1. H2Al2TeSeO10 (C2): SevenNet-0+D3(BJ) (machine-learned potential) (remark: doubtful: the cell and its end members may not have kept one structure) mixing energy relative to HAlTeO5 and HAlSeO5 in the C2/c structure 7.151 meV/atom